Simulation summary

r2SCAN+rVV10 run on α-cristobalite SiO₂(101) with a single-silanol density of 4.9 nm⁻², band of the rock of CH3 bonded to C (mixed with the rock of CH2 bonded to C and N; the 4th highest in wavenumber of 7 such; 3 modes per cell) at the reacting site after the step O-H* + Hf(NEt2)4 → O-Hf(NEt2)3* + HNEt2, cell area 1.6 nm² (remark: not checked against measurements; the product may have lower forms) finished: infrared intensity I⊥ (per cell, field perpendicular to the surface plane) = 1.3 km/mol